Computed values

tetragonal Fr2KInH2F4 [I4/mmm] was studied in DFT (PBEsol), where its mean electron effective mass equals 0.74 m_e.